Calculated properties

Task: estimate the DD-PBE0 on HSE06 geometries result for a defect pair of nitrogen-site carbon and nitrogen-site carbon in c-BN (spin-1/2 center with charge +1 and roughly C_2v symmetry).
Answer: total boron spin population 0.12 electrons, total carbon spin population 0.32 electrons and total nitrogen spin population 0.56 electrons

Q: What does DD-PBE0 on HSE06 geometries give for a defect pair of magnesium-site boron and an interstitial hydrogen atom in MgO (q = +1, S = 1/2, approximate Cs symmetry) (remark: this charge is never the stable one)?
A: The total boron spin population is 0.34 electrons, the total hydrogen spin population is 0.27 electrons, the total magnesium spin population is 0.03 electrons and the total oxygen spin population is 0.37 electrons.